Calculations on the (100) surface of RbAuS (Cmcm) (6.6 Å film) with PBEsol yield an E_surf of 0.18 J m⁻².
With PBEsol, we obtain for ordered NiP0.5As0.5(0 1 0) (C2/m, #12) (5.2 Å slab) an E_surf of 1.35 J m⁻².
Calculations on ordered In0.5Ga0.5AlO3 (R3, #146) with PBEsol (remark: doubtful: the cell and its end members may not have kept one structure) yield a mixing energy relative to GaAlO3 and InAlO3 in the R3c structure of 16.29 meV atom⁻¹.
With PBEsol, we obtain for B2 Co1 Fe1 (Pmc21, #26) a net magnetic moment μ of 0.26 μB per atom.
With PBE+D3(BJ), we obtain for a sheet of ZrSeTe (P3m1) (1 layer) a cleavage energy E_cl of 0.48 J m⁻².
With PBEsol, we obtain for Al2 Ga3 In1 N6 (P31m, #157) a formation energy of -0.78 eV atom⁻¹.
Calculations on C1 Pt1 Si1 Sn1 (R3m, #160) with LDA yield an electronic DOS in a window of about ±0.4 eV centered on the Fermi energy of 0.321 states/eV per atom.
With HSE06, we obtain for ordered Hf0.5Ti0.5O2 (P21212, #18) a theoretical E_g of 4.37 eV. As measured, Hf0.5Ti0.5O2 (orthorhombic, Pbcn) has an optical gap of 3.42 eV (nanostructure, nanocrystalline sputtered film, allowed indirect transition, optical transmission).
Calculations on In1 O3 Sc1(1 0 0) (C2/m, #12) (5.7 Å slab) with LDA yield a valence band maximum below the vacuum level of 6.24 eV.
Calculations on a neutral Zr vacancy (site 3 of 3) in Zr10Al6O (P-31m) (34-atom cell) with PBEsol yield an electronic DOS in a window of about ±0.4 eV centered on the Fermi energy of 0.908 states/eV per atom.
With PBEsol, we obtain for C2 N3 Zr5(1 0 0) (C2/m, #12) (14.6 Å slab) an electronic DOS in a window of about ±0.2 eV centered on the Fermi energy of 0.253 states/eV per atom.
Calculations on the (101) surface of SrFe2As2 (I4/mmm) (3.7 Å film) with PBEsol yield a valence band maximum below the vacuum level of 4.54 eV.
With SCAN, we obtain for S replacing N (next to 3 Hf and 3 Zr) in C1 Hf2 N3 Zr2 (R3m, #160) (1 out of 12) an electronic DOS in a window of about ±0.4 eV centered on the Fermi energy of 0.271 states/eV per atom.
Calculations on Ta1 W6 (P-1, #2) with PBEsol yield a volume per atom of 15.9 Å³/atom.
With optB88-vdW, we obtain for ordered NbAs0.5P0.5(0 1 0) (Imm2, #44) (6.8 Å slab) an electronic DOS in a window of about ±0.2 eV centered on the Fermi energy of 0.574 states/eV per atom.
With LDA, we obtain for Ru2PS2Br (P21) (remark: doubtful) an electronic DOS in a window of about ±0.4 eV centered on the Fermi energy of 0.203 states/eV per atom.